[DFT (r2SCAN)] AuIn2Ni (space group P-3m1): bulk modulus B = 98 GPa
[DFT (r2SCAN)] GeRh (space group Pnma): bulk modulus B = 169 GPa
[DFT (r2SCAN)] CNTh2 (space group I4_1/amd): bulk modulus B = 166 GPa
[DFT (r2SCAN)] Ca2EuO6V (space group R-3): bulk modulus B = 140 GPa
[DFT (r2SCAN)] CaMgSi (space group P-62m), without spin polarization: bulk modulus B = 53 GPa
[DFT-PBE] AlB4Li (space group P6/mmm): bulk modulus B = 133 GPa
[DFT (r2SCAN)] ordered Cs0.5Na0.5F (space group Cmcm): bulk modulus B = 29 GPa
[DFT (r2SCAN)] EuPdGa2 (space group Cmcm): bulk modulus B = 52 GPa
[DFT (r2SCAN)] Gd3W2B10 (space group P2/m): bulk modulus B = 203 GPa
[DFT (r2SCAN)] Cr2LaNaO8 (space group I-4): bulk modulus B = 78 GPa
[r2SCAN+rVV10] Cu2GaTe3 (space group Imm2): bulk modulus B = 60 GPa
[DFT (r2SCAN)] AcBe2Si2Yb (space group P6_3/mmc): bulk modulus B = 72 GPa
[r2SCAN+rVV10] Cl2Mo5O14 (space group Cm): bulk modulus B = 39 GPa
[r2SCAN+rVV10] C2Li2O4 (space group P2_1/c): bulk modulus B = 57 GPa
[DFT (r2SCAN)] Fe2Si2Y (space group I4/mmm), without spin polarization: bulk modulus B = 150 GPa
[DFT (r2SCAN)] Cu3Mg2Si (space group P6_3/mmc): bulk modulus B = 110 GPa
[DFT (r2SCAN)] ClO3TlU (space group P2_1/m): bulk modulus B = 30 GPa
[DFT-PBE] YCo2B2 (space group Fddd): bulk modulus B = 175 GPa
[DFT (r2SCAN)] Eu3NZn (space group Pm-3m): bulk modulus B = 48 GPa
[DFT (r2SCAN)] ZrNb3 (space group Fm-3m): bulk modulus B = 147 GPa
[DFT (r2SCAN)] BaFeH8Mg2 (space group P-3m1): bulk modulus B = 56 GPa
[DFT-PBE] TiPt8 (space group I4/mmm): bulk modulus B = 244 GPa
[DFT (r2SCAN)] TaSiAs (space group P4/nmm): bulk modulus B = 169 GPa
[r2SCAN+rVV10] AsBiIr2S2 (space group P2_1): bulk modulus B = 159 GPa